## gallium dangling bond back-bonded to three nitrogen atoms near the interface of SiO₂ on polar GaN faces, 0.7 Å into the GaN from interface 1, the Ga face, (0001), of GaN against SiO2, total charge 0, reaction: among the atoms of Ga• + H2S, a step that breaks Ga-O, Ga-O and S-H and forms Ga-H and Ga-S
DFT (r2SCAN) results
remark: one path at one site in one model; a more direct path may be much lower; the top is that of the reactants' approach, before the bond breaks; not checked against measurements
forward barrier: 0.58 eV
reverse barrier: 1.72 eV

## regular O atom near the interface of Al2O3 on As-terminated In0.5Ga0.5As(001), 1.5 Å into the amorphous Al2O3 from interface 1, the upper As-terminated (001) face of In0.5Ga0.5As against Al2O3, total charge +1, reaction: H in a bond of the channel → H on the interface's O
hybrid DFT (HSE06) results
remark: one path at one site in one model; an end point may not be fully relaxed; more than one step, with one saddle converged; the path dips below its start; the reactants have a lower arrangement; not checked against measurements
forward barrier: 0.41 eV

## a C dangling bond (backed by three Si) near the interface of SiO2 on 4H-SiC(1-100), 1.2 Å into the 4H-SiC from interface 2, total charge 0, reaction: C• + H2 → C-H + H
r2SCAN+rVV10 results
remark: one path at one site in one model; the same calculation in HSE06 missed its lab check
forward barrier: 0.71 eV
reverse barrier: 0.49 eV
reaction energy (final less initial state): 0.23 eV

## near-interface Si dangling bond backed by three O, SiO₂ on Si(110), 4.3 Å into the amorphous SiO2 from interface 2, total charge 0, reaction: Si• + H2O → Si-OH + H
hybrid DFT (HSE06) results
remark: one path at one site in one model; an end point may not be fully relaxed; more than one step, with one saddle converged; the path dips below its start; not checked against measurements
forward barrier: 0.24 eV

## Si(110)/SiO₂/HfO₂ system, Si dangling bond (backed by three Si, a centre of the Pb family) near the interface, 0.8 Å into the Si from interface 4, the lower (110) face of Si against SiO2, total charge 0, reaction: Si• + H2 → Si-H + H
LC-ωPBE results
remark: one path at one site in one model; the released atom ends up bonded, not free; the same calculation in HSE06 missed its lab check
forward barrier: 0.93 eV
reverse barrier: 1.03 eV
reaction energy (final less initial state): -0.10 eV